Simulation summary

Within HSE06 ΔSCF on r2SCAN+rVV10 geometries, a C atom (bonded to 3 H and Ga; one of 3 alike) of intact adsorbed GaMe3 on hydroxylated anatase TiO2(001) slab with 4.7 terminally bound OH per nm² of surface (surface coverage 0.78 nm⁻²) (remark: its lab check passed, but had no case like this; the real surface's full reconstruction is left out) is found to have a binding energy Eb of the carbon 1s level with respect to the vacuum level of the surface without adsorbates (calibrated to one measured line) of 288.54 eV.
Within r2SCAN ΔSCF on r2SCAN+rVV10 geometries, a C atom (bonded to H, 2 C and Hf; one of 6 alike) of intact adsorbed HfCp2Me2 on clean Ru(0001) surface (surface coverage 0.99 nm⁻²) (remark: its lab check passed, but had no case like this; partly dissociated, with a bond stretched by over 18%) is found to have a C 1s binding energy (referenced to the Fermi level, calibrated to one measured line) of 284.56 eV.
Within r2SCAN ΔSCF on r2SCAN+rVV10 geometries, a C atom (bonded to 3 H and Al) of intact adsorbed AlMeCl2 on hydroxylated monoclinic HfO2(-111), with 2.3 terminal OH and 2.3 bridging OH per nm² (coverage 0.76 per nm²) (remark: its lab check passed, but had no case like this; a bond of the surface opens) is found to have a binding energy Eb of the carbon 1s level with respect to the vacuum level of the surface without adsorbates (calibrated to one measured line) of 287.77 eV.
Within r2SCAN ΔSCF on r2SCAN+rVV10 geometries, a C atom (bonded to 3 F and C; C-F 1.33 to 1.36 Å, C-C 1.53 Å) of intact adsorbed hexafluoroacetylacetone (enol) on clean (110)-oriented GaAs surface (surface coverage 0.74 nm⁻²) (remark: its lab check passed, but had no case like this; less sure, as electrons probably drifted into a level that the hole pulls down) is found to have a binding energy Eb of the carbon 1s level with respect to the vacuum level of the surface without adsorbates (calibrated to one measured line) of 296.77 eV.
Within r2SCAN ΔSCF on r2SCAN+rVV10 geometries, a C atom (bonded to 3 H and Si) of intact adsorbed SiMe(OMe)3 on bare Cu(111) (coverage 1.14 per nm²) (remark: its lab check passed, but had no case like this; the hole is probably overscreened in this small cell) is found to have a C 1s binding energy (referenced to the Fermi level, calibrated to one measured line) of 285.24 eV.
A C atom (bonded to 3 H and C; one of 2 alike) of intact adsorbed ZnEt2 on (10-10) surface of β-Si3N4 with NH2 and NH coverages of 4.5 and 4.5 nm⁻² (surface coverage 0.76 nm⁻²) was studied in HSE06 ΔSCF on r2SCAN+rVV10 geometries (remark: its lab check passed, but had no case like this), where its binding energy Eb of the carbon 1s level with respect to the vacuum level of the surface without adsorbates (calibrated to one measured line) equals 288.63 eV.
A C atom (bonded to O and Mo; one of 3 alike) of intact adsorbed Mo(CO)6 on bare C54-phase TiSi2(001) (surface coverage 0.64 nm⁻²) was studied in PBEsol ΔSCF on r2SCAN+rVV10 geometries (remark: its lab check passed, but had no case like this; the thin slab distorts; the surface is metastable, as it has a lower form; at best metastable, as a reacted form is lower), where its C 1s binding energy (referenced to the Fermi level, calibrated to one measured line) equals 286.12 eV.
A C atom (bonded to H and 2 C) of intact adsorbed hexafluoroacetylacetone (enol) on clean (10-10)-oriented AlN surface (surface coverage 1.08 nm⁻²) was studied in PBEsol ΔSCF on r2SCAN+rVV10 geometries (remark: its lab check passed, but had no case like this; at best metastable, as a reacted form is lower), where its binding energy Eb of the carbon 1s level with respect to the vacuum level of the surface without adsorbates (calibrated to one measured line) equals 289.70 eV.